DFT results

Cs2Ga2As2O (C2/m) by GGA-PBEsol -> bulk modulus 30 GPa